Simulation summary

Fr2PI4Br (I4mm) by PBE0 => volume 50.0 Å³ per atom
Mo2IrRh (P4/mmm) by PET-MAD-S 1.6 (machine-learned potential) => volume 14.7 Å³ per atom
BaSI (Immm) by PBEsol+D3 => electron effective mass 0.79 electron masses
Pt3Mg (Pm-3m) by HISS+SOC => lowest optical phonon at the zone centre (negative if imaginary) 126.0 cm⁻¹
Tl2HfZrS4Cl2 (Pm) by DFT-HSE06 => highest zone-centre vibration of the computed cell 333.4 cm⁻¹, energy of mixing from TlHfS2Cl and TlZrS2Cl in the P21/m structure 0.133 meV/atom
Zr2TiSiO8 (C222) by HLE17 => calculated smallest direct gap 2.490 eV
Cs2PdH3Cl (Amm2) by AM05 => hole mass (harmonic mean over directions) 1.344 m_e
IrCuAl2 (Fm-3m) by DFT (LDA) => formation energy -0.60 eV per atom
Ta4C2Se2TeS (Cm) by rVV10 => density of states within about 0.4 eV of the Fermi level 0.239 states/eV per atom, shear modulus (Hill average) 42.62 GPa, Young's modulus (Hill average) 105.0 GPa, highest zone-centre vibration of the computed cell 597.0 cm⁻¹, energy of mixing from Ta2CSeTe and Ta2CSeS in the P3m1 structure -0.105 meV/atom, Poisson's ratio (Hill average) 0.232
ordered V5In0.5Ga0.5 (C2/m) by DFT-PBEsol (remark: without LO-TO splitting) => highest zone-center phonon 335 cm⁻¹
hexagonal InFeO3, at 9 GPa by DFT-r2SCAN (remark: not the ground state) => largest spin moment on one atom 3.971 μB
hcp Cd, at 1.5 GPa by SOGGA => lowest optical phonon at the zone centre (negative if imaginary) 46.79 cm⁻¹